First-principles data

- bare α-Al2O3(0001), Si atom (in I3Si; bonded to 3 I, and to O of the surface) of reacted SiI4 (split into I3Si (on Al and O) and I (on Al)), coverage 0.73 per nm²: r²SCAN+rVV10 (remark: other products may be lower) length of the shortest silicon–iodine bond 2.43 Å, longest Si–I bond 2.55 Å, interatomic distance of the Si-O bond (adsorbate to substrate) 1.56 Å, height h above the top non-H atom of the adsorbate-free slab 3.1 Å